ordered NaNbSe₀.₅S₁.₅ (P3m1); DFT-r2SCAN; nearest neighbours (Nb–S) 2.52 Å; nearest neighbours (Nb–Se) 2.61 Å; nearest neighbours (Na–S) 2.80 Å
Rb₂Tl₂Te₃ (C2/m); r²SCAN+rVV10; nearest neighbours (Tl–Te) 2.93 Å; nearest neighbours (Rb–Te) 3.62 Å
Li3Y3PaS8 (R-3m); DFT-r2SCAN; nearest neighbours (Pa–S) 2.72 Å; nearest neighbours (Y–S) 2.75 Å; nearest neighbours (Li–S) 2.76 Å
Ba₂Pt₆SiSb (C2/m); DFT-r2SCAN; nearest neighbours (Pt–Si) 2.42 Å; nearest neighbours (Pt–Sb) 2.65 Å; nearest neighbours (Ba–Pt) 3.20 Å